DFT results

According to DFT (LDA), Os5Ir [Amm2, no. 38] (remark: doubtful: it includes the strain energy of another functional's geometry) has a heat of formation of -0.01 eV atom⁻¹.